bare, unpassivated (0001) surface of the α polymorph of Al2O3, surface Al atom (bonded to 3 O, and to F of the adsorbate; 0.3 Å above the adsorbate-free surface's top heavy atom; one of 3 alike) beside intact adsorbed TiF4, coverage 0.73 per nm² by HSE06 ΔSCF on r2SCAN+rVV10 geometries (remark: its lab check passed, but had no case like this; partly dissociated, with a bond stretched by over 18%) => EB(Al 2p3/2) − EB(substrate Al 2p3/2) 0.53 eV
regular O atom (as a self-trapping site) near the interface of amorphous Al2O3 on amorphous InGa3Zn2O8, 3.8 Å into the amorphous Al2O3 from interface 2, at a site bonded to 2 Al by HSE06 (remark: one site in one model; the glass itself may hold the carrier; this method missed its lab check) => trap energy ET − EV for the +1/0 transition, with respect to the a-InGa3Zn2O8 valence band 0.95 eV, E_CBM(a-InGa3Zn2O8) − ε(+1/0) 1.91 eV, trap energy ET − EV for the +1/0 transition, with respect to the a-Al2O3 valence band 0.64 eV, E_CBM(a-Al2O3) − ε(+1/0) 4.80 eV
amorphous SiOCN with 11% H (modelled as Si40O40N18C10H14), reaction Si-N + HBr → Si-Br + H-N of one molecule with one Si-N bond, at one 1.73 Å bond picked as typical, with the attacked Si bonded to 3 O and 1 N, and the leaving N to 3 Si at angles of 115° and 122° to the bond by rev-vdW-DF2 on r2SCAN+rVV10 geometries (remark: barely checked against measurements; the glass is a bond-switching model; probably about 0.2 eV too low, to judge by coupled cluster on molecules; the highest of 2 saddles) => barrier height ΔE‡ relative to the infinitely separated molecule and glass 1.85 eV, activation energy Ea from the lowest-energy pre-reaction state at the bond 2.29 eV
Ga2O3 [C2/m], β-gallia-type structure, axes b < c < a, β = 104°, in compression along [001], other stresses relaxed by r2SCAN (remark: past the first instability in r2SCAN) => energy increase ΔE over the unstrained state at 24% compressive strain 632.2 meV per atom, energy increase ΔE over the unstrained state at 24.2% compressive strain 649.6 meV per atom, energy increase ΔE over the unstrained state at 24.5% compressive strain 666.9 meV per atom, energy increase ΔE over the unstrained state at 25% compressive strain 702.2 meV per atom, energy increase ΔE over the unstrained state at 25.5% compressive strain 736.9 meV per atom, energy increase ΔE over the unstrained state at 26% compressive strain 769.2 meV per atom
ZnO [P63mc], mercury on the zinc sublattice at a threading edge dislocation with b = 1/3⟨11-20⟩, Burgers vector 1/3⟨11-20⟩, line along [0001], glide plane (1-100), core structure: 8 ring, one defect per 10.4 Å of line by r2SCAN (remark: this method missed its lab check in Si) => Eb to the dislocation (q = 0, Eb > 0 attractive) 0.93 eV
amorphous In-Ga-Zn oxide (In:Ga:Zn = 2:1:2), O atom (bonded to 2 In and 1 Zn; 3.12 Å from the defect) at an O vacancy with one H 2.2 Å away (charge -1; as H on metal; the missing O was bonded to 1 In and 3 Zn; the metals nearest to the vacant site are Zn at 1.5 Å, In at 1.9 Å, Zn at 2.4 Å, Zn at 2.5 Å and Zn at 3.7 Å) by r2SCAN (remark: such values missed their lab check; a learned potential made the glass; metals trap two of the electrons, and in HSE06 such forms are almost never as stable as charge +1) => oxygen-17 quadrupolar coupling C_Q 4.38 MHz, quadrupolar asymmetry parameter ηQ 0.63
aqueous cleavage of the Si-O bond of Si(OH)3-OB(OH)3⁻ (a cluster model of borosilicate glass) by H3PO4 with H3O⁺, 3 further explicit waters, etchant at 1 mol/L, its parts already together, associative path by ωB97M-V/SMD//B3LYP-D4 (remark: this method missed its lab check) => relative electronic energy of the pre-reactive complex (separated reactants set to zero) -120.7 kJ/mol, ΔE_elec of TS1 (Si-O formation) vs. separated reactants -71.9 kJ/mol, ΔE_elec of the first intermediate (adduct) vs. separated reactants -77.0 kJ/mol, electronic energy ΔE of the second TS (transfer of H) measured from the separated reactants -65.3 kJ/mol, ΔEel(separated reactants → adduct IM2) -82.3 kJ/mol, ΔEel of the Si–O bond-breaking transition state TS3 vs. separated reactants -79.8 kJ/mol
Ge, point defect Ir_Ge, in its lowest form at each charge by r2SCAN => relaxation volume (charge state +1, electron reservoir at the VBM) -2.6 Å³, relaxation volume at charge +1, Fermi level at the bottom of the conduction band 4.8 Å³, biaxial strain coefficient of the formation energy ((001) plane, tensile strain positive) in charge state +1, Fermi energy at the valence-band maximum 15 meV/%, first derivative of the defect formation energy with respect to tensile strain, [110] uniaxial stress, q = +1, Fermi level pinned at the top of the valence band 8 meV/%
ZnInGaO4 [R3m], point defect Ag_In, ordered model, neutral, 2 unpaired electrons, averaged over directions by r2SCAN + T-matrix and Boltzmann transport (remark: this method missed its lab check; leaves out scattering by the defect's spin or reorientation; the change in the bonds probably reaches beyond the atoms calculated; the real, disordered material conducts heat much less well) => κL at 300 K with 1 × 10¹⁷ defects/cm³ 24.0 W/mK, κL at 300 K with 1 × 10¹⁸ defects/cm³ 24.0 W/mK, phononic thermal conductivity at 300 K with 1 × 10¹⁹ defects per cubic centimetre 23.8 W/mK, lattice thermal conductivity (LTC) with 1 × 10^20 defects/cm^3 at T = 300 K 22.8 W/mK, κ_lat(300 K) at a defect concentration of 1×10²¹ cm⁻³ 17.9 W/mK
Ni2Al3 [P-3m1], V_Al–S complex, the lowest of the inequivalent Al sites, S next to 5 Ni and 6 Al, including the vacancy's formation, S taken from H2S with release of H2, removed Al referred to the pure element by PBEsol on rescaled r2SCAN geometries (remark: not checked against measurements) => E_sol (no ZPE) 1.46 eV, ΔE_sol (with r2SCAN ZPE correction) 1.35 eV
Si3N4 on the polar faces of Al0.25Ga0.75N, Al atom (bonded to 4 N at 1.80 to 1.95 Å; 3.7 Å from the defect's centre; 1.4 Å into the Al0.25Ga0.75N from the interface at the N face (000-1) of Al0.25Ga0.75N) at interstitial H (charge -1; 4.6 Å into the Al0.25Ga0.75N from the interface at the N face (000-1) of Al0.25Ga0.75N) in a stack by HSE06 (remark: one small model of the interface) => net charge on Al from ground-state IAO population analysis 1.08 e
a free-standing (001) film of 6 cation layers cut from polar orthorhombic (Pca21) ZrO2, polar axis c, 1×2 cell, with 2 × (OH⁻ added on the positive face and H⁺ added on the negative face), doped with 1 Hf for Zr per 53 Å² cell, dopants in the outermost cation layer at the polarization's positive face by one-shot HSE06 on r2SCAN+rVV10 orbitals and geometries (remark: not checked against measurements) => solution energy (taking up monoclinic HfO2 and giving off monoclinic ZrO2) 0.011 eV per Hf
PbZrO3 [Pbam], interstitial Na by r2SCAN (remark: this charge state isn't settled) => Bader charge on Na for defect charge state q = -1 0.81 e
NbAs [I41md], isolated 1.81 nm thick (112) slab, 16 atomic layers, unlike faces with the top one Nb-terminated by r2SCAN (remark: magnetic here, unlike the bulk, perhaps spuriously; functionals differ widely on its moments; another spin state competes; the density wasn't fully converged) => electronic density of states at the Fermi energy, N(EF) 0.395 states/(eV atom)
outward hopping of O atoms at the TiSi(210) surface with Si/Ti termination, axes b < c < a, the most weakly bound atom of an adsorbed layer of 5.1 O atoms/nm² (5 per cell), with the others left on the surface, from its most stable site up to 2.15 Å deep to that on the surface by rev-vdW-DF2 (remark: not checked against measurements; the saddle leads to a state with a displaced host atom) => overall activation barrier Ea (not ZPE-corrected) 0.52 eV, barrier zero-point correction ΔZPE -0.02 eV, preexponential factor A at 300 °C 7.2e+12 s⁻¹
V [Im-3m], F interstitial migration, under 1 bar each of HF and H2, as if the solution stayed dilute and no compound formed by r2SCAN + harmonic transition-state theory (remark: not checked against measurements; run without spin, though r2SCAN would give the crystal moments) => log10 permeability in atoms/(m·s) at 100 °C 4.8, log10 permeability in atoms/(m·s) at 400 °C 10.5, log10 permeability in atoms/(m·s) at 800 °C 13.2
quartz (SiO2) [P3221], F_O-Sn_Si pair, in its lowest form at each charge by r2SCAN (remark: not checked against measurements) => V_rel (q = 0) 29.7 Å³
Al2SbAs [P-4m2], point defect Fe_Al, an ordered alloy by HSE06 (remark: may be too deep; this method missed its lab check on levels) => free-to-bound emission linewidth at 300 K (electron capture in charge state 0) 0.20 eV
otherwise clean GaN(10-10), reaction H* + H* → H2(g) (recombinative desorption) at two bonded surface atoms (In-H and N-H), 1.32 nm² cell by HSE06-D3(BJ)//r2SCAN+rVV10 (remark: not checked against measurements) => reaction energy ΔEr to the isolated products 2.40 eV
gas-phase reaction YCl3 + HI → YCl2I + HCl by ωB97X-D3(BJ) => d(Y–I) of the new bond in the first product 2.77 Å, Mayer bond index for the Y-I bond formed in the first product 1.07, Hirshfeld charge of Y in the first product 0.80 e, r(H–Cl) for the bond formed in the second product 1.28 Å, Mayer bond order of the new H-Cl bond in the second product 0.99
the aqueous cleavage of the Sn-O bond of Sn(OH)3-OGa(OH)2(H2O) (a cluster model of an oxide of In, Ga, Zn or Sn, such as IGZO or ITO) by HF with H3O⁺, 3 further explicit waters, etchant at 1 mol/L, its parts already together, a path on which the metal first binds the new group by ωB97M-V/SMD//B3LYP-D4 (remark: this method missed its lab check; includes the metal's uptake of water; the metal may hold too few waters; forms with a further bridge, which can be much lower, were left out) => relative electronic energy of the pre-reactive complex (separated reactants set to zero) -195.5 kJ/mol, electronic energy ΔE of the second TS (transfer of 2 H) measured from the separated reactants -166.7 kJ/mol, relative electronic energy of intermediate 2 with the bond uncleaved and a new ligand other than water at the metal center (separated reactants = 0) -171.9 kJ/mol, ΔEel of the Sn–O bond-breaking transition state TS3 vs. separated reactants -164.3 kJ/mol
reaction Al(C2H5)(Cp)* → Al(Cp)* + C2H5* on Al/Cu-terminated θ-CuAl2(101) by harmonic transition-state theory on r2SCAN+rVV10//rev-vdW-DF2 (remark: the same calculation in rev-vdW-DF2 missed its lab check on barriers) => log10(kf/s⁻¹) at 200 °C 6.5, log10(kf/s⁻¹) at 300 °C 7.5, log10(kf/s⁻¹) at 400 °C 8.2, 300 °C reverse rate constant per site at unit coverages, log10(k/s⁻¹) 5.8
Si diffusion along the Σ9 (221)[1-10] symmetric tilt grain boundary in fcc Ir by r2SCAN (remark: this method missed its lab check) => diffusion activation energy along [1-10], including any defect formation 0.98 eV, diffusion activation energy along [11-4], including any defect formation 2.90 eV, change in diffusion activation energy from bulk to boundary (direction of lowest activation energy) -2.24 eV, difference between grain-boundary and bulk activation energies plus segregation energy (lowest-barrier direction) -2.94 eV
amorphous In-Zn oxide (In:Zn = 2:1), O atom (neighbours Zn at 2.04 Å (which has 4 O), In at 2.14 Å (6 O), In at 2.17 Å (6 O), In at 2.21 Å (6 O)), defect-free, quenched sample 8, 1 eV broadening, energy scale calibrated to ZnO's measured peak by r2SCAN with a full core hole (remark: not checked against measurements; a learned potential made the glass) => σ_peak (O K-edge absorption, 1st of 3 peaks) 0.99 Mb, O K-edge XAS intensity at the top of peak 2 of 3 (as a cross section) 0.73 Mb, σ_peak (O K-edge XAS, peak 3 of 3) 0.89 Mb
gas-phase dissociative electron attachment e⁻ + Co(EtCp)F → CoF + EtCp⁻ by ωB97M-V//ωB97X-D3(BJ) (remark: not checked against measurements; a ground state's spin is unsure; spin-contaminated) => thermodynamic threshold energy at 0 K 1.82 eV
adsorbate-free Si0.25Ge0.75(001)-2×1, band of the rock of AsH2 bonded to Si (one mode per cell) at the reacting site after the step AsH3(g) → AsH2* + H* (at the two atoms of one dimer (bare Si and bare Si)), 2.5 nm² cell by r2SCAN+rVV10 (remark: not checked against measurements; the product may have lower forms) => infrared intensity per cell for polarization perpendicular to the surface 1.7 km/mol
dissociation of [Pb(C6H5O7)(H2O)2]⁻ in water into [Pb(C6H4O7)(H2O)]²⁻, H2O and H⁺, ligand, in any protonation state: citrate by PBE0-D3(BJ)/SMD//B3LYP-D4 with no outer waters and a literature proton hydration energy (remark: the same calculation in ωB97M-V/SMD missed its lab check; the method's mean absolute error on like measurements is 4.1 log units) => ionisation constant pKa at 25 °C 12.2
amorphous In-Ga-Zn oxide (In:Ga:Zn = 1:4:1), O atom (neighbours Ga at 1.90 Å (which has 4 O), Ga at 1.99 Å (5 O), In at 2.14 Å (6 O), In at 2.60 Å (5 O); 2.51 Å from the defect) at an O vacancy (charge 0; the missing O was bonded to 1 In and 2 Ga; nearest metals Ga at 1.3 Å, In at 1.9 Å, Ga at 2.0 Å, Zn at 3.3 Å and Ga at 3.4 Å), 1 eV broadening, energy scale calibrated to ZnO's measured peak by r2SCAN with a full core hole (remark: not checked against measurements; a learned potential made the glass) => σ_peak (O K-edge absorption, 1st of 3 peaks) 1.36 Mb, O K-edge XAS intensity at the top of peak 2 of 3 (as a cross section) 0.56 Mb, σ_peak (O K-edge XAS, peak 3 of 3) 0.64 Mb
amorphous InGaZnO_x (In/Ga/Zn molar ratio 1/1/4), In atom (neighbours O at 2.06, 2.15, 2.23, 2.23 and 2.39 Å; H at 1.83 Å; nearest metal Zn at 3.03 Å; 1.83 Å from the defect) at interstitial H (charge -1; as H on metal; nearest metals In at 1.8 Å, In at 2.1 Å, Zn at 2.2 Å, Zn at 2.4 Å and Zn at 3.2 Å) by r2SCAN (remark: not checked against measurements; a learned potential made the glass; usually not the lowest form at this charge; without the cell's charged background, about 0.2 eV higher per unit of positive charge; with the core hole its sign may differ) => initial-state In 1s binding energy relative to the average for indium in the defect-free film -0.11 eV, initial-state In 1s core-level binding energy shift relative to the same atom in the defect-free structure -0.40 eV
interstitial H in amorphous In-Sn-Zn oxide (In:Sn:Zn = 1:1:1), charge -1, as a hydroxyl whose O is bonded to Zn at 2.04 Å, Zn at 2.05 Å, In at 2.34 Å, with the next O 1.43 Å from H by r2SCAN (remark: a learned potential made the glass; this method's wavenumbers just missed their lab check) => O-H stretching mode frequency (harmonic) 2480 cm⁻¹, oxygen–hydrogen bond length 1.025 Å, net Bader charge of H 0.61 e
gaseous MgH(NiPr2), name: (diisopropylamido)hydridomagnesium by PBE0-D3(BJ)//ωB97X-D3(BJ) (remark: not checked against measurements; the ion is at best metastable) => adiabatic electron affinity (AEA) 0.15 eV, VDE of the anion 0.94 eV
amorphous InGaZnO_x (In/Ga/Zn molar ratio 5/1/6), O atom (bonded to 1 In, 1 Ga and 2 Zn; 3.66 Å from the defect) at interstitial H (charge -1; as H on metal; nearest metals Zn at 1.7 Å, In at 1.9 Å, Zn at 2.2 Å, Zn at 3.3 Å and Zn at 3.3 Å) by r2SCAN (remark: such values missed their lab check; a learned potential made the glass; usually not the lowest form at this charge) => oxygen-17 quadrupolar coupling C_Q -3.45 MHz, quadrupolar asymmetry parameter ηQ 0.52